DFT results

| Compound | Space group | Method | Result |
|---|---|---|---|
| Ag3Bi2SbS6 | P-3m1 | LDA | lowest ω_opt(Γ) (< 0 if imaginary) -36.25 cm⁻¹ |
| ordered Zn0.5Hg0.5S | R3m | PBE0@PBE | calculated band gap 2.01 eV |